DFT results

Q: What does r2SCAN on HSE06 geometries give for a N-on-Si antisite defect in β-Si₃N₄ (space group P6₃/m) (charge 0, spin 1/2, about C1 symmetry, nucleus: Si with 4 N at 1.71 to 1.83 Å, 3.0 Å from the atom with the most spin)?
A: The Voronoi spin population of the atom is 0.008 electrons.

Task: estimate the r2SCAN on HSE06 geometries result for Cu on Si's site in 4H-SiC (space group P63mc) (4H polytype, charge -2, spin 1/2, on the hexagonal site of Si, about Cs symmetry, nucleus: Si with 4 C at 1.81 to 1.91 Å, 3.08 Å from the atom with the most spin, mean of 2 alike).
Answer: Voronoi spin population of the atom 0.004 electrons

Task: estimate the DFT-HSE06 result for Ru at the Hf position in baddeleyite-type HfO₂ (charge -3, spin 1/2, about C1 symmetry, nucleus: Ru with 4 O at 2.02 to 2.13 Å and 1 Hf at 2.67 Å, part of the defect and with the most spin) (remark: this charge is never the stable one).
Answer: Voronoi spin population of the atom 0.938 electrons, s-projected spin magnetization within the atom's PAW sphere 0.022 electrons, p-projected spin magnetization within the atom's PAW sphere 0.001 electrons and integrated d spin density inside the atomic PAW sphere 0.778 electrons

Task: estimate the PBEsol on HSE06 geometries result for the Ge self-interstitial in zinc-blende SiGe (an ordered alloy, charge +1, spin 1/2, about Cs symmetry, nucleus: Si with 4 Ge at 2.40 to 2.51 Å and 1 Si at 2.44 Å, 2.44 Å from the atom with the most spin, mean of 2 alike) (remark: this charge is never the stable one).
Answer: Voronoi spin population of the atom 0.033 electrons

Task: estimate the r2SCAN on HSE06 geometries result for Au on Si's site next to interstitial O in diamond cubic Si (space group Fd-3m) (charge 0, spin 1/2, about Cs symmetry, nucleus: Si with 3 Si at 2.33 to 2.36 Å and 1 Au at 2.42 Å, with the most spin, mean of 2 alike).
Answer: Voronoi spin population of the atom 0.175 electrons

Q: What does PBEsol on HSE06 geometries give for Cu at the Ga position in monoclinic Ga₂O₃ (charge +1, spin 3/2, on the Ga site with 6 O at a mean 2.00 Å, about Cs symmetry, nucleus: Cu with 6 O at 1.94 to 2.03 Å, part of the defect and with the most spin) (remark: not a gapped ground state in this method)?
A: The Voronoi spin population of the atom is 0.939 electrons.

Q: What does PBEsol on HSE06 geometries give for Cu at the Ti position in anatase (TiO₂) (charge -1, spin 1, about D2d symmetry, nucleus: Ti with 6 O at 1.87 to 1.98 Å, 3.74 Å from the atom with the most spin, mean of 4 alike)?
A: The Voronoi spin population of the atom is 0.023 electrons.

Task: estimate the DFT-HSE06 result for a Mg–F defect pair (Mg_Si–Fᵢ) in quartz (SiO₂) (space group P3₂21) (charge -2, spin 1/2, about C1 symmetry, nucleus: Si with 4 O at 1.59 to 1.62 Å, 3.25 Å from the atom with the most spin).
Answer: Voronoi spin population of the atom -0.001 electrons

Task: estimate the DFT-HSE06 result for Fe at the Si position in sinoite (Si₂N₂O) (charge -2, spin 2, about C1 symmetry, nucleus: Si with 1 O at 1.64 Å and 3 N at 1.64 to 1.75 Å, 3.04 Å from the atom with the most spin).
Answer: Voronoi spin population of the atom 0.006 electrons, s-projected spin magnetization within the atom's PAW sphere -0.001 electrons, p-projected spin magnetization within the atom's PAW sphere 0.001 electrons and integrated d spin density inside the atomic PAW sphere 0.003 electrons

Q: What does DFT-HSE06 give for P at the Ga position in GaAs (charge +1, spin 1/2, about C3v symmetry, nucleus: Ga with 4 As at 2.45 to 2.46 Å, 6.16 Å from the atom with the most spin, mean of 6 alike)?
A: The Voronoi spin population of the atom is 0.007 electrons, the s-projected spin magnetization within the atom's PAW sphere is 0.003 electrons and the p-projected spin magnetization within the atom's PAW sphere is 0.003 electrons.

Q: What does r2SCAN on HSE06 geometries give for a W–vacancy defect pair (W_In–V_In) in InGaZnO₄ (space group P2/m) (Ga and Zn ordered in rows, charge +1, spin 1/2, on the In site with 6 O at a mean 2.19 Å and the In site with 6 O at a mean 2.19 Å, about C1 symmetry, nucleus: W with 6 O at 1.80 to 2.17 Å, part of the defect, 5.23 Å from the atom with the most spin)?
A: The Voronoi spin population of the atom is 0.000 electrons.

Q: What does DD-PBE0 on HSE06 geometries give for a N–vacancy defect pair (N_O–V_O) in rutile SnO₂ (charge +2, spin 1/2, about C2v symmetry, nucleus: Sn with 5 O at 2.03 to 2.06 Å and 1 N at 2.25 Å, 2.25 Å from the atom with the most spin)?
A: The Voronoi spin population of the atom is -0.004 electrons.

Task: estimate the r2SCAN on HSE06 geometries result for a vacancy–vacancy defect pair (V_O–V_O) in monoclinic ZrO₂ (charge -1, spin 1/2, on the O site with 4 Zr at a mean 2.21 Å and the O site with 4 Zr at a mean 2.21 Å, about Ci symmetry, nucleus: O with 3 Zr at 2.06 to 2.12 Å, 2.06 Å from the atom with the most spin, mean of 2 alike).
Answer: Voronoi spin population of the atom 0.013 electrons

Task: estimate the DFT-HSE06 result for N on O's site next to a vacancy of O in alpha-Al2O3 (space group R-3c) (charge +2, spin 1/2, about C1 symmetry, nucleus: Al with 4 O at 1.75 to 1.96 Å and 1 N at 1.86 Å, 1.86 Å from the atom with the most spin).
Answer: Voronoi spin population of the atom -0.004 electrons, s-projected spin magnetization within the atom's PAW sphere -0.004 electrons, p-projected spin magnetization within the atom's PAW sphere -0.005 electrons and integrated d spin density inside the atomic PAW sphere 0.001 electrons

Q: What does PBEsol on HSE06 geometries give for Co at the In position in bixbyite In₂O₃ (charge +1, spin 1/2, on the In site with 6 O at a mean 2.18 Å, about S6 symmetry, nucleus: Co with 6 O at 1.94 Å, part of the defect and with the most spin)?
A: The Voronoi spin population of the atom is 0.822 electrons.